{"formula": "tetragonal HfZrTi2N4", "sg": "P4/mmm", "case": "neutral hafnium monovacancy (V(Hf)), 32-site supercell, all Δμ = 0 relative to the elemental phases", "xc": "DFT-LDA", "remark": "doubtful: it includes the strain energy of another functional's geometry", "formation energy [eV]": 4.64}
{"formula": "monoclinic Hf3Nb3TiC7", "sg": "Cm", "case": "neutral carbon monovacancy (V(C)) (site 5 of 7), 42-site supercell, all Δμ = 0 relative to the elemental phases", "xc": "HSE", "remark": "doubtful: it includes the strain energy of another functional's geometry", "formation energy [eV]": 0.20}
{"formula": "AgAl", "sg": "Pmmn", "case": "neutral Al vacancy, 32-atom cell", "xc": "r²SCAN", "avg. 1NN radial relaxation around the defect (+ outward, − inward) [angstrom]": -0.032, "largest displacement magnitude among host-lattice atoms [angstrom]": 0.067}
{"formula": "orthorhombic ZrTi3Co4Ni4Zn4", "sg": "I222", "xc": "SevenNet-0 (machine-learned potential)", "remark": "doubtful: it relaxed to a cell whose proportions differ from the given one's by over 8%", "mean atomic volume [A^3/atom]": 12.8}
{"formula": "SbSeBr", "sg": "P3m1", "xc": "MACE-MPA-0+D3(BJ) (machine-learned potential)", "elastic stiffness coefficient c44 [GPa]": 8.79, "Voigt-Reuss-Hill Poisson ratio ν_VRH": 0.279}
{"formula": "zincblende HgTe", "case": "substitutional nickel on the mercury site (Ni(Hg)), 1/16 substitution", "xc": "r²SCAN", "ΔE_sub [eV]": 0.75}
{"formula": "scheelite-type ZrSiO4", "case": "substitutional iron on the zirconium site (Fe(Zr)), 1/8 substitution", "xc": "PBEsol+SOC", "remark": "doubtful: the moment doesn't fit the electron count, so bands are partly filled on this k-mesh", "net spin magnetization integrated over the cell [Bohr magnetons]": 4.443, "largest atomic spin magnetic moment [Bohr magnetons]": 3.892, "magnitude of the largest atomic orbital magnetic moment [Bohr magnetons]": 0.018}
{"formula": "hexagonal Sr2PdCuAs2", "sg": "P-6m2", "case": "(11-20)-oriented surface, 6.3-Å-thick slab", "xc": "HSEsol", "remark": "doubtful", "WF [eV]": 3.75}
{"formula": "cubic TaNi3", "sg": "Pm-3n", "case": "substitutional niobium on the tantalum site (Nb(Ta)), 1/8 substitution", "xc": "PBEsol+DMFT", "long-time d-shell moment in the paramagnet (maximum over sites) [Bohr magnetons]": 0.095, "largest instantaneous d-electron local moment [Bohr magnetons]": 1.737}
{"formula": "VMoO5", "sg": "Cm", "case": "(010) surface, 7.4 Å film", "xc": "HSE", "electron affinity [eV]": 5.01}
{"formula": "ZnSiO3", "sg": "Pnma", "case": "neutral Si vacancy, 40-atom cell", "xc": "GGA-PBEsol", "net spin magnetization integrated over the cell [Bohr magnetons]": 1.945, "largest atomic spin magnetic moment [Bohr magnetons]": 0.124}
{"formula": "orthorhombic HgZnSeTe", "sg": "Pmn21", "case": "(110)-oriented surface, 7.7-Å-thick slab", "xc": "GGA-PBEsol", "surface formation energy [J/m²]": 0.37}
{"formula": "tetragonal TaRu2In", "sg": "P4/mmm", "case": "(110)-oriented surface, 4.5-Å-thick slab", "xc": "PBEsol+DMFT", "long-time d-shell moment in the paramagnet (maximum over sites) [Bohr magnetons]": 0.180, "largest instantaneous d-electron local moment [Bohr magnetons]": 1.523, "quasiparticle mass renormalisation": 1.174}
{"formula": "monoclinic Ca6Mg5Al", "sg": "C2/m", "case": "substitutional tin on the magnesium site (Sn(Mg)) (site 1 of 3), 1/10 substitution", "xc": "r²SCAN", "remark": "doubtful: it includes the strain energy of another functional's geometry", "ΔE_sub [eV]": -1.44}
{"formula": "monoclinic Hg3Te2Se", "sg": "Pm", "xc": "r²SCAN", "mass per unit volume [g/cm^3]": 7.716, "⟨d_NN⟩ [angstrom]": 2.751, "a [angstrom]": 7.881, "unit-cell parameter b [angstrom]": 4.565, "lattice parameter c [angstrom]": 11.51, "∠(a, c) of the conventional cell [degrees]": 103.3}
{"formula": "tetragonal Ga4PAs2Sb", "sg": "I-4", "xc": "evGW@r²SCAN", "computed energy band gap [eV]": 1.42}
{"formula": "hexagonal Ba3MnN3", "sg": "P63/m", "case": "substitutional calcium on the barium site (Ca(Ba)), 1/12 substitution", "xc": "r²SCAN", "remark": "doubtful: the cells may be in different spin or electronic states, so their differences needn't come from the stated change", "density of states within about 0.4 eV of the Fermi energy [states/eV per atom]": 0.326, "spin polarization around the Fermi energy [%]": 61.62, "net spin magnetization integrated over the cell [Bohr magnetons]": 5.937, "largest atomic spin magnetic moment [Bohr magnetons]": 1.269}
{"formula": "monoclinic Ta2W3S8Se2", "sg": "Cm", "case": "atomically thin sheet, 1-layer slab", "xc": "HSE06+D3(BJ)", "remark": "doubtful: it includes the strain energy of another functional's geometry", "E_form [eV atom⁻¹]": -0.89}
{"formula": "trigonal SrNi2F6", "sg": "P-31m", "case": "(11-20)-oriented surface, 10.4-Å-thick slab", "xc": "optPBE-vdW", "magnetic moment per atom [Bohr magnetons per atom]": 0.44}
{"formula": "cubic RhSbS", "sg": "P213", "case": "(001)-oriented surface, 9.0-Å-thick slab", "xc": "GGA-PBEsol", "remark": "doubtful: the gap is so narrow that the bands may be crossed or inverted", "computed energy band gap [eV]": 0.12}
{"formula": "triclinic Zn14FeS6Se9", "sg": "P1", "xc": "TASK", "remark": "doubtful", "computed largest eigenvalue gap in the neighborhood of the Fermi level [eV]": 1.111}
{"formula": "orthorhombic Nb5Si3", "sg": "Fmmm", "case": "substitutional antimony on the silicon site (Sb(Si)) (site 3 of 3), 1/12 substitution", "xc": "HSE", "density of states within about 0.4 eV of the Fermi energy [states/eV per atom]": 0.356}
{"formula": "Cs2Se", "sg": "Fdd2", "case": "(010) surface, 9.6 Å film", "xc": "HSE", "computed energy band gap [eV]": 2.28}
{"formula": "rhombohedral Sc2Ru3Ni", "sg": "R-3m", "case": "neutral nickel on the ruthenium site (Ni(Ru)), 24-site supercell, all Δμ = 0 relative to the elemental phases", "xc": "r²SCAN", "formation energy [eV]": -0.04}